Computed values

Formula & Symmetry & Case & Functional & Remark & Result \\
\hline
pristine (100) surface of TiN & - & reaction RuCp2 → C10H9Ru* + H* (by C-H scission, on the surface's metal atoms; RuCp2 = bis(cyclopentadienyl)ruthenium) at a full inhibitor layer of butylphosphonic acid (bound by BuPO3H2 → PC4H10O3* + ½ H2; 5.6 per nm²), less one molecule per cell,, 1.78 nm² of surface per supercell & rev-vdW-DF2//r2SCAN+rVV10 & not checked against measurements; from a constrained structure, not a true saddle & ETS − E(separated reactants) 5.17 eV; surface reaction barrier starting from the adsorbed state 5.71 eV; TS energy on the inhibited surface relative to that on the uninhibited surface, each at its best site 4.33 eV \\
InGaZnO₄ quenched into the amorphous state at 270 K ps⁻¹ & - & O atom (neighbours Zn at 1.91 Å (which has 4 O), Zn at 1.95 Å (3 O), Zn at 2.05 Å (4 O), In at 2.23 Å (5 O); 2.68 Å from the defect) at an O vacancy (charge 0; the missing O was bonded to 2 In, 1 Ga and 1 Zn; nearest metals Ga at 1.6 Å, In at 1.9 Å, Zn at 2.0 Å, In at 2.3 Å and In at 3.6 Å) & LAK on r2SCAN geometries & such values missed their lab check; a learned potential made the glass & ¹⁷O quadrupole coupling constant (C_Q) 2.48 MHz; EFG asymmetry parameter η 0.23 \\
the gas-phase addition MoOCl3 + SiH4 → Mo(SiH3)(OH)Cl3 & - & - & transition-state theory with Eckart tunneling on ωB97M-V//ωB97X-D3(BJ) & not checked against measurements; may be far slower at low pressure & log₁₀ reaction probability per collision (100 °C, high-pressure limit) -25.5; log₁₀ reaction probability per collision (200 °C, high-pressure limit) -21.3; log₁₀ reaction probability per collision (300 °C, high-pressure limit) -18.4; log₁₀ reaction probability per collision (400 °C, high-pressure limit) -16.3 \\
an isolated pair of neutral Ne and Cs atoms & - & lowest electronic state found, head-on collision, by centre-of-mass energy & scalar-relativistic PBE0 & not checked against measurements & distance of closest approach at 1 eV 2.283 Å; distance of closest approach at 3 eV 1.979 Å; distance of closest approach at 10 eV 1.629 Å; distance of closest approach at 30 eV 1.296 Å; distance of closest approach at 100 eV 0.988 Å; distance of closest approach at 300 eV 0.754 Å \\
free pair of neutral argon and tungsten atoms & - & zero of energy at infinitely separated atoms, lowest electronic state obtained & scalar-relativistic CCSD(T) & not checked against measurements; lacks spin-orbit coupling, which matters here & interaction energy at a separation of 2.8 Å 0.220 eV; interaction energy at a separation of 3 Å 0.108 eV; interaction energy at a separation of 3.25 Å 0.033 eV \\
amorphous multicomponent oxide with In, Ga and Zn cations in a mole ratio of 1:1:4 & - & O atom (bonded to 1 In and 3 Zn; 3.00 Å from the defect) at an O vacancy holding two H (charge 0; as two H on metals; the missing O was bonded to 1 Ga and 2 Zn; nearest metals Zn at 1.8 Å, Zn at 1.9 Å, Ga at 2.4 Å, Zn at 3.3 Å and Ga at 3.3 Å) & HSE06 on r2SCAN geometries & such values missed their lab check; a learned potential made the glass & ¹⁷O quadrupole coupling constant (C_Q) 1.68 MHz \\
layered hexagonal phase of Al₀.₇₅Sc₀.₂₅N with silicon on 6.25% of the cation sites and a compensating cation-vacancy concentration of 2.08% of those sites, constrained to stay flat & - & relaxed lattice parameters and positions (zero stress), one Al₃₂Sc₁₂Si₃N₄₈ SQS, no configurational averaging & r2SCAN meta-GGA & not checked against measurements & cell parameter a 3.384 Å; cell parameter c 4.263 Å \\
bare Si(100), with buckled dimers (p(2×2)) & - & C atom (in CH3; bonded to 3 H, and to Si of the surface) of reacted SiMe3(OMe) (split into C3H9OSi (on Si) and CH3 (on Si)), coverage 0.85 per nm² & HSE06 ΔSCF on r2SCAN+rVV10 geometries & its lab check passed, but had no case like this; other products may be lower & C 1s core-electron binding energy (CEBE) from the adsorbate-free substrate's vacuum level on a scale anchored to one measured line 288.85 eV \\
cyclo[C(CC)CHCHCHCHCH]_ad + O_ad → cyclo[C(CC)CCHCHCHCH]_ad + OH_ad on the (101̄5) surface of Ru & - & - & harmonic transition-state theory on RPBE//rev-vdW-DF2 & - & log₁₀(k1/s⁻¹), forward step, per site with θ = 1 for each adsorbed reactant, T = 200 °C -3.1; log₁₀(k1/s⁻¹), forward step, per site with θ = 1 for each adsorbed reactant, T = 300 °C -0.3; log₁₀(k1/s⁻¹), forward step, per site with θ = 1 for each adsorbed reactant, T = 400 °C 1.7; log10 of the reverse rate constant in s⁻¹ at 300 °C, per site at unit coverages 3.5 \\
naldrettite (Pd₂Sb) & - & r2SCAN-relaxed structure, a < c < b & LAK + Boltzmann transport with a constant mean free path & the same calculation in r2SCAN missed its lab check & apparent Hall density at T = 295 K based on the magnitude of the average RH 3.43 ×10²² cm⁻³; Hall mobility per nanometre of carrier mean free path (T = 295 K) 0.646 cm2/V·s \\
ZrO₂ & Pca2₁, orthorhombic & C_O, 4a site, nearest neighbours 3 Zr + 1 O, d_avg = 2.23 Å & r2SCAN meta-GGA & - & unpaired electron count at charge +4 0.0; unpaired electron count at charge +3 1; unpaired electron count at charge +2 0.0; unpaired electron count at charge +1 1; unpaired electron count at charge -1 1; unpaired electron count at charge -2 0.0 \\
a-SiN:H ([H] = 20 at.%, cell composition Si₄₄N₆₂H₂₆) & - & reaction Si-N + HF → Si-F + H-N of one molecule with one Si-N bond, lowest among the bonds of this kind examined & r2SCAN on r2SCAN+rVV10 geometries & the same calculation in r2SCAN+rVV10 missed its lab check on reaction energies; the glass is a bond-switching model & ΔrE relative to the infinitely separated molecule and glass, negative if exoergic -1.83 eV \\
wurtzite ZnO & - & Re_Zn & r2SCAN with HSE06 band edges & a charge may not be stable; a further charge may be stable & highest stable charge state 4 e \\
Bi at the Σ5 (310)[001] symmetric tilt grain boundary in fcc Au & - & one solute atom per 0.54 nm² & r2SCAN meta-GGA & not checked against measurements & surface segregation energy from a substitutional site in bulk Au, solute at its most stable site on either fracture surface (negative if bound) -1.69 eV \\
bulk solid CuCl₂ & C2/m & etch reaction CuCl2(s) + 2 CH3OH(g) → Cu(OCH3)2(g) + 2 HCl(g) & RPBE//r2SCAN+rVV10 & only r2SCAN+rVV10 has a lab check's verdict & overall reaction energy per atom removed 1.87 eV \\
reaction NCO(g) + e⁻ → CN(g) + O⁻(g) & - & parent molecule: the neutral radical of the isocyanato ligand & ωB97M-V//ωB97X-D3(BJ) & not checked against measurements; unsure, as CCSD(T) disagrees & thermodynamic threshold energy at 0 K 4.69 eV \\